According to r2SCAN+rVV10//rev-vdW-DF2, the elementary step SiH₃N(CH₃)₂* → N(CH₃)₂* + SiH₃* on the Si-terminated C54-TiSi₂(111) slab bearing 10.3 Cl per nm² (1.36 nm² cell) (remark: the same calculation in rev-vdW-DF2 missed its lab check on clean surfaces' barriers; the surface itself rearranges; the layer rearranges into a lower form than its reference; it may split as it lands; the layer has a lower arrangement that the search missed; the barrier may be too high, as the path starts above the reactants' lowest state; counts from the reactant's rearranged layer; the top may be too high, as its layer is in a higher form than the reactant's; may include a further rebuilding of the surface; DFT didn't follow the whole path) has an activation barrier from the adsorbed reactant of 2.77 eV.

At the rev-vdW-DF2 level, the reaction Hf(NH2)(Cp)* → Hf(Cp)* + NH2* on Hf/N-terminated HfN(100) (remark: this method missed its lab check) shows an activation barrier from the adsorbed reactant of 1.47 eV.

At the rev-vdW-DF2 level, the loss of one I atom from adsorbed MoI₄ to the Mo(110) surface, leaving MoI₃* and I*, at an oxygen precoverage of 10.7 atoms per nm² (1.12 nm² cell) (remark: this method missed its lab check on clean surfaces' barriers; the layer rearranges into a higher form than its reference, and a lower one may exist; it may split as it lands; the layer has a lower arrangement that the search missed; the saddle has no imaginary mode on a rigid slab) shows an activation barrier from the adsorbed reactant of 0.92 eV.

At the rev-vdW-DF2 level, the dissociation of adsorbed Hf(CH₃O)(CH₃) to adsorbed Hf(CH₃O) and CH₃ on Si-terminated HfSi(210) (lattice constants b < c < a) (remark: this method missed its lab check) shows an activation barrier from the adsorbed reactant of 1.48 eV.

At the optB88-vdW//rev-vdW-DF2 level, the elementary step Si₃H₈* → SiH₃SiH₂SiH₂* + H* on NbSi₂(10-12) (Si termination) with CH₃O pre-adsorbed at 7.8 per nm² (1.53 nm² cell) (remark: the same calculation in rev-vdW-DF2 missed its lab check on clean surfaces' barriers; the surface itself rearranges; an adsorbed state may be short-lived; it may split as it lands; the barrier may be too high, as the path starts above the reactants' lowest state; the layer rearranges into a higher form than its reference, and a lower one may exist) shows an activation barrier from the adsorbed reactant of 1.91 eV.

According to optB88-vdW//rev-vdW-DF2, the reaction RuCp2* → Ru(Cp)* + (Cp)* on Al-terminated RuAl(100) precovered with 3.1 CH3CH(CH2)CH3 per nm² (1.61 nm² cell) (remark: the same calculation in rev-vdW-DF2 missed its lab check on clean surfaces' barriers; DFT didn't follow the whole path) has an activation barrier from the adsorbed reactant of 2.75 eV and an energy of the transition state relative to the gas-phase reactant of 1.88 eV.

According to r2SCAN+rVV10//rev-vdW-DF2, the reaction Rh(MeCp)(chd)* → Rh(MeCp)* + chd* on Rh(211) (chd: 1,3-cyclohexadiene) (remark: the same calculation in rev-vdW-DF2 missed its lab check; an adsorbate's ring lies on the surface, and has nearly left its metal; DFT didn't follow the whole path; the slab's lower magnetic state isn't used) has an activation barrier from the adsorbed reactant of 0.11 eV.

At the RPBE//rev-vdW-DF2 level, the reaction SiH3N(CH3)2* → N(CH3)2* + SiH3* on Ni/Si-terminated NiSi(111) precovered with 1.9 dmap per nm² (1.54 nm² cell, dmap: 1-dimethylamino-2-propoxide) (remark: an adsorbed state may be short-lived; the layer has a lower arrangement that the search missed) shows an activation barrier from the adsorbed reactant of 0.60 eV.

At the optB88-vdW//rev-vdW-DF2 level, SiH₂Cl₂* → SiH₂Cl* + Cl* on Si-terminated TaSi₂(10-12) with 11.8 Si/nm² preadsorbed (1.53 nm² cell) (remark: the same calculation in rev-vdW-DF2 missed its lab check on clean surfaces' barriers) shows an activation barrier from the adsorbed reactant of 0.63 eV, a reverse activation barrier from the separately adsorbed products of 1.64 eV and an energy of the transition state relative to the gas-phase reactant of 0.06 eV.

At the r2SCAN+rVV10//rev-vdW-DF2 level, C₂H₅* → CH₃CH* + H* on Ir(100) (remark: the same calculation in rev-vdW-DF2 missed its lab check) shows an activation barrier from the adsorbed reactant of 0.05 eV.

At the rev-vdW-DF2 level, Ta(CH₃O)₄(NH₃)(ads) → Ta(CH₃O)₄(ads) + NH₃(ads) on ε-TaN(10-11) (N termination) (remark: this method missed its lab check) shows an activation barrier from the adsorbed reactant of 0.66 eV.

At the r2SCAN+rVV10//rev-vdW-DF2 level, loss of one Cl atom from adsorbed AlCl₂I to the surface, forming AlClI* and Cl*, on Al-terminated NiAl(100) (remark: the same calculation in rev-vdW-DF2 missed its lab check) shows an activation barrier from the adsorbed reactant of 0.36 eV and an energy of the transition state relative to the gas-phase reactant of -2.71 eV.

According to RPBE//rev-vdW-DF2, the elementary step Si₂H₆* → SiH₃SiH₂* + H* on the Co/Si-terminated CoSi(100) surface precovered by 1.3 iPr-amd nm⁻² (1.56 nm² cell, iPr-amd: N,N'-diisopropylacetamidinate) (remark: it may split as it lands) has an activation barrier from the adsorbed reactant of 0.41 eV.

According to RPBE//rev-vdW-DF2, the reaction Mo((CH3)3CN)2(N(CH3)2)* → Mo((CH3)3CN)(N(CH3)2)* + (CH3)3CN* on Si-terminated Mo5Si3(110) has an activation barrier from the adsorbed reactant of 0.36 eV.

At the RPBE//rev-vdW-DF2 level, the reaction Al(CH₃)₂ClI* → Al(CH₃)ClI* + CH₃* on Al-terminated D0₂₃-ZrAl₃(110) shows an activation barrier from the adsorbed reactant of 0.99 eV.

According to RPBE//rev-vdW-DF2, MoCl₅(a) → MoCl₄(a) + Cl(a) on Si-terminated t-MoSi₂(112) predosed to a coverage of 5.6 I atoms/nm² (1.24 nm² cell) (remark: the surface itself rearranges; the layer rearranges into a higher form than its reference, and a lower one may exist; the search may have missed a lower arrangement of the layer; the reactant is unbound in this method, so this means little; the top lies below the separated reactants or products) has an activation barrier from the adsorbed reactant of -0.02 eV.

At the rev-vdW-DF2 level, the splitting of surface-bound SiH₂I₂ into adsorbed SiH₂I and one iodine adatom on the silicon-terminated (111) face of CoSi₂ precovered with 9.0 chlorine atoms per square nanometer (1.12 nm² cell) (remark: this method missed its lab check on clean surfaces' barriers; the surface itself rearranges; may include a further rebuilding of the surface; only an estimate, as no saddle converged) shows an activation barrier from the adsorbed reactant of 2.72 eV, an energy of the transition state relative to the gas-phase reactant of 2.34 eV and an energy of the transition state less that on the clean surface, both relative to the gas of 2.53 eV.

According to r2SCAN+rVV10//rev-vdW-DF2, loss of one H atom from adsorbed CH₃CH(CH₃)NH₂ to the surface, forming CH₃CH(CH₃)NH* and H*, on Al-terminated Ni₂Al₃(10-11) (remark: the same calculation in rev-vdW-DF2 missed its lab check) has an activation barrier from the adsorbed reactant of 0.93 eV and an energy of the transition state relative to the gas-phase reactant of -0.52 eV.

At the rev-vdW-DF2 level, the reaction PtO(MeCp)* → PtO* + (MeCp)* on Pt(111) (remark: this method missed its lab check; an adsorbate's ring lies on the surface, and has nearly left its metal; the barrier may be far too high, as the path may not begin at the reactant's lowest pose) shows an activation barrier from the adsorbed reactant of 0.67 eV.

According to RPBE//rev-vdW-DF2, the reaction Al(CH3CH(CH2)CH3)(dmap)* → Al(CH3CH(CH2)CH3)* + dmap* on Al/Cu-terminated η2-CuAl(001) (axes b < c < a) (dmap: 1-dimethylamino-2-propoxide) (remark: DFT didn't follow the whole path) has an activation barrier from the adsorbed reactant of 1.37 eV.

According to optB88-vdW//rev-vdW-DF2, Al(C₂H₅)₃* ⟶ Al(C₂H₅)₂* + C₂H₅* on Al/Co-terminated CoAl(110) with an Cl areal density of 4.4 atoms per nm² (0.91 nm² cell) (remark: the same calculation in rev-vdW-DF2 missed its lab check on clean surfaces' barriers; the layer rearranges into a higher form than its reference, and a lower one may exist; an adsorbed state may be short-lived; it may split as it lands; the saddle has no imaginary mode on a rigid slab) has an activation barrier from the adsorbed reactant of 0.23 eV.

According to RPBE//rev-vdW-DF2, OCFO* → CO₂* + F* on Cu(111) has an activation barrier from the adsorbed reactant of 0.51 eV.

At the r2SCAN+rVV10//rev-vdW-DF2 level, the reaction Pt(CH3)3(Cp)* → Pt(CH3)2(Cp)* + CH3* on Si-terminated PtSi(011) (axes b < a < c) precovered with 5.7 I per nm² (1.58 nm² cell) (remark: the same calculation in rev-vdW-DF2 missed its lab check on clean surfaces' barriers; the surface itself rearranges) shows an activation barrier from the adsorbed reactant of 1.18 eV and an energy of the transition state relative to the gas-phase reactant of 0.66 eV.

At the RPBE//rev-vdW-DF2 level, the reaction TiI4* → TiI3* + I* on Al-terminated γ-TiAl(110) precovered with 17.5 Al per nm² (1.37 nm² cell) (remark: an adsorbed state may be short-lived; it may split as it lands; DFT didn't follow the whole path) shows an activation barrier from the adsorbed reactant of 0.03 eV.

According to RPBE//rev-vdW-DF2, the reaction Ru(CH2CHCHCH2)(PhEt)* → Ru(CH2CHCHCH)(PhEt)* + H* on Ru(0001) precovered with 0.6 PhEt per nm² (1.59 nm² cell, PhEt: ethylbenzene) (remark: a bond is so stretched that an adsorbate may be little more than its pieces) has an activation barrier from the adsorbed reactant of 0.53 eV.

At the optB88-vdW//rev-vdW-DF2 level, the reaction Si₃H₈* → SiH₃SiH₂SiH₂* + H* on Ni-terminated δ-Ni₂Si(100) (axes b < a < c) precovered with 2.9 CH₂CHCH₂ per nm² (1.05 nm² cell) (remark: the same calculation in rev-vdW-DF2 missed its lab check on clean surfaces' barriers; the layer rearranges into a higher form than its reference, and a lower one may exist; an adsorbate has partly split; it may split as it lands) shows an activation barrier from the adsorbed reactant of 0.38 eV.

At the r2SCAN+rVV10//rev-vdW-DF2 level, the surface dissociation step SiHCl₃* + * → SiHCl₂* + Cl* on Si/Ti-terminated Ti₅Si₃(0001) (remark: the same calculation in rev-vdW-DF2 missed its lab check; run without spin, with rev-vdW-DF2's change with spin added; the program warned about an electronic state; the saddle has no imaginary mode on a rigid slab; the barrier may be too low, as DFT didn't follow the whole path; it probably has a faster way to split) shows an activation barrier from the adsorbed reactant of 0.11 eV.

At the optB88-vdW//rev-vdW-DF2 level, the splitting of surface-bound SiCl₂ into adsorbed SiCl and one chlorine adatom on the silicon-terminated (110) face of Mo₃Si precovered with 14.8 fluorine atoms per square nanometer (1.35 nm² cell) (remark: the same calculation in rev-vdW-DF2 missed its lab check on clean surfaces' barriers; the surface itself rearranges; the layer rearranges into a lower form than its reference; the layer has a lower arrangement that the search missed; the barrier may be too high, as the path starts above the reactants' lowest state; counts from the reactant's rearranged layer; the top may be too high, as its layer is in a higher form than the reactant's; may include a further rebuilding of the surface; only an estimate, as no saddle converged) shows an activation barrier from the adsorbed reactant of 1.29 eV.

At the r2SCAN+rVV10//rev-vdW-DF2 level, SiFI₂* → SiI₂* + F* on Si-terminated ZrSi₂(021) (c < a < b) (remark: the same calculation in rev-vdW-DF2 missed its lab check) shows an activation barrier from the adsorbed reactant of 0.93 eV.